Calculated properties

When Zr$_6$ON$_2$ (111) (Pnnm) is calculated with r2SCAN, the surface energy is 2.01 J/m2.
We ran r2SCAN on SnIrLa$_3$ (100) (Pnma) and found that its surface energy is 0.76 J/m2.